formula	symmetry	case	expt.	theory	remark	calculated E_gap [eV]
CuBi2S4	-	sheet	-	DFT (LDA)	-	0.00
4H diamond (carbon)	-	ε_[0001] = +0.8%, uniaxial	unstrained C (phase not stated): band gap = 5.33 eV (insulating carbon (diamond))	B3PW91	-	6.72
defect chalcopyrite HgGa2S4	I-4	+1.5% biaxial strain in the (001) plane	unstrained HgGa2S4 (defect chalcopyrite, I-4): band gap = 2.84 eV (298 K)	DFT-PBE	-	1.74
Cd2STe	P4/mmm	-	-	DFT-PBE	-	0.00
Mg2TiO4	P4122	-4.5% biaxial strain in the (001) plane	-	PBE0	-	5.87
PbTiO3	R3m	on the lattice of BaTiO3	-	DFT-PBE	-	2.62
Zn6S5Se	P3m1	-3% biaxial strain in the (0001) plane	-	HSE06@PBE	-	2.63
orthorhombic Sn₃GeSi₂N₈	Imm2	-	-	WC	-	0.85
orthorhombic MgCu₂ZnO₄	Pmmm	-	-	DFT (LDA)	-	0.00
orthorhombic Cu2GeSe3	Imm2	+1% biaxial strain in the (001) plane, other dimensions held	unstrained Cu2GeSe3 (Imm2): band gap = 0.8 eV (thermal gap)	MS2	-	0.00
orthorhombic Ca₆As₂Cl₃Br₃	Pmmm	(001) biaxial strain, ε = -3%	-	DFT-PBEsol	-	1.39
cubic Ta₃AlC	Pm3̄m	-	-	revPBE	-	0.00
rhombohedral CuNbWO₆	R3	-	-	DFT-PBE	-	0.71
Cd2HfPbO6	I4/m	on the lattice of Cd2HfSnO6	-	vdW-DF-cx	-	0.74
FeIr3Ni3Ge	P4mm	-	-	DFT-r2SCAN	not the ground state	0.00
monoclinic RuNiSi₂	P2₁	(001) biaxial strain, ε = -2.4%	-	DFT-PBE	-	0.00
Al2NP	P-6m2	-	-	DFT-HSE06	-	1.26
MnSTe	P-6m2	-	-	rev-vdW-DF2	-	0.00
orthorhombic W₃SeO₁₂	Pmm2	-	-	DFT-r2SCAN	-	1.26
trigonal ordered Ga₀.₅Al₀.₅As	P3m1	-	-	DFT-PBEsol	-	0.70
trigonal CdZn₅O₆	P31m	-	-	PBE+D4	-	0.43
orthorhombic Fe₂Co₂PtNi	Amm2	-	-	DFT-PBE	-	0.00
orthorhombic PbGe₂Se₃	Immm	-	-	r2SCANh	-	0.51
monoclinic Ag₂HfWO₆	C2	-	-	HSE06@PBE	-	2.91